DFT results

## Ce2Ru2Sn in Cmmm, orthorhombic
DFT-PBEsol results
Hubbard-I promotion energy of an f electron into empty conduction states: 0.7 eV